GW (G0W0@PBE) run on Li2ClBr [R-3m], +1.5% shear strain between [1-100] and [0001] finished: theoretical smallest valence-to-conduction band gap at the same k-point = 7.346 eV
HSE06@PBE run on zincblende CdS [F-43m] finished: theoretical smallest valence-to-conduction band gap at the same k-point = 1.986 eV [measured: band gap 2.42 eV (sphalerite, 298 K)]
HSE06@PBE run on wurtzite AlSb [P63mc], +2.4% biaxial strain in the (11-20) plane finished: theoretical smallest valence-to-conduction band gap at the same k-point = 1.399 eV [measured: unstrained AlSb (zincblende, F-43m): smallest direct gap 2.22 eV (298 K, electroreflectance)]
PBE0@PBE run on GeSi5N8 [Pm] finished: theoretical smallest valence-to-conduction band gap at the same k-point = 6.364 eV
DFT-PBE run on double perovskite Cs2AgSbCl6 [Fm-3m], -3% uniaxial strain along [001] finished: theoretical smallest valence-to-conduction band gap at the same k-point = 2.343 eV
GLLB-SC run on SnSe2, 2D form, +0.5% biaxial strain in its plane finished: theoretical smallest valence-to-conduction band gap at the same k-point = 1.872 eV
WC run on ZrCoAs [F-43m] finished: theoretical smallest valence-to-conduction band gap at the same k-point = 1.965 eV
DFT-HSE06 run on CdZnO2 [R3m] finished: theoretical smallest valence-to-conduction band gap at the same k-point = 1.234 eV
DFT (LDA) run on Cu2InGaO4 [P-3m1], +2.4% biaxial strain in the (10-10) plane (remark: doubtful: the gap is so narrow that the bands may be crossed or inverted) finished: theoretical smallest valence-to-conduction band gap at the same k-point = 0.605 eV
DFT-HSE06 run on Cd3ZnSeTe3 [R3m], at 1 GPa finished: theoretical smallest valence-to-conduction band gap at the same k-point = 1.274 eV
HSE06@PBE run on InGa2AlP4 [Pm] finished: theoretical smallest valence-to-conduction band gap at the same k-point = 1.856 eV
GW (G0W0@LDA) run on wurtzite LiF [P63mc] finished: theoretical smallest valence-to-conduction band gap at the same k-point = 12.92 eV [measured: LiF (NaCl structure, Fm-3m): band gap 13.6 eV]
DFT-HSE06 run on 1T-HfS2, +3% biaxial strain in the (0001) plane finished: theoretical smallest valence-to-conduction band gap at the same k-point = 2.537 eV
HSE06@PBE run on BiInS2Te [Imm2], at 4 GPa finished: theoretical smallest valence-to-conduction band gap at the same k-point = 1.083 eV
mBJ run on H2TiTeO6 [R-3], on the lattice of H2HfTeO6 finished: theoretical smallest valence-to-conduction band gap at the same k-point = 3.096 eV
HSE06@PBE run on LaYO3 [P3m1] finished: theoretical smallest valence-to-conduction band gap at the same k-point = 6.353 eV
GLLB-SC run on ScGaN2 [C2/m] finished: theoretical smallest valence-to-conduction band gap at the same k-point = 2.807 eV
r²SCAN+rVV10 run on TiSn3Se8 [P-3m1] (remark: doubtful: the gap is so narrow that the bands may be crossed or inverted) finished: theoretical smallest valence-to-conduction band gap at the same k-point = 0.459 eV
HSE06@PBE run on InSbOF5 [C2/m] finished: theoretical smallest valence-to-conduction band gap at the same k-point = 1.790 eV
HSE06@PBE run on Y3TlZnP4 [P-43m], at 1 GPa finished: theoretical smallest valence-to-conduction band gap at the same k-point = 2.236 eV
DFT (LDA) run on Zn2CdSe3 [Cmc21], on the lattice of Zn2CdS3 finished: theoretical smallest valence-to-conduction band gap at the same k-point = 1.331 eV
DFT-PBE run on Ba2HfPbO6 [P4/mmm] finished: theoretical smallest valence-to-conduction band gap at the same k-point = 0.536 eV
HSE06@PBE run on Zn3S2Se [P3m1] finished: theoretical smallest valence-to-conduction band gap at the same k-point = 2.555 eV
DFT (LDA) run on InGaS2 [P-6m2] finished: theoretical smallest valence-to-conduction band gap at the same k-point = 1.001 eV